r2SCAN, at 300 K with vibrations run on trigonal Ti₄Au₂N₃ [#164] finished: volume at 300 K with vibrations by r2SCAN = 12.25 Å³ per atom
r2SCAN run on monoclinic MoK₂O₃S [#12] finished: net magnetic moment = 0.00 μB/atom
r2SCANh run on triclinic Ga₁₁In₁₂Si₂P₂₃ [#1] finished: theoretical band gap with spin-orbit coupling = 1.71 eV, density = 4.43 g/cm³, energy above competing phases = 39 meV/atom
r2SCAN+rVV10 run on orthorhombic MoW₂Se₃S₃ [#36] finished: volume = 19.3 Å³/atom
r2SCAN run on monoclinic PtNiSi₂(001) surface [#11], treated as non-magnetic finished: work function = 4.79 eV
r2SCAN+D3 run on monoclinic C₉O₁₇S [#8] finished: density = 1.66 g/cm³, energy above competing phases = 27 meV/atom
r2SCAN run on tetragonal Co₂FeTi(104) surface [#123] finished: surface energy = 2.46 J/m2
PBEsol run on tetragonal Zn₂Ru₂ZrSc₂ [#139] finished: density = 7.34 g/cm³, energy above competing phases = 53 meV/atom, states at Fermi level = 0.45 per eV per atom
r2SCAN run on orthorhombic HfCeCaPN₅(011) surface [#69] finished: ionization energy = 5.25 eV
r2SCAN+rVV10 run on rhombohedral W₃KTe₃(101̄1) surface [#148] finished: work function = 4.01 eV
r2SCAN run on orthorhombic Pd₂B [#58] finished: formation energy = -0.28 eV/atom
r2SCAN run on tetragonal Hf₂KSb₂O [#127] finished: formation energy = -1.38 eV/atom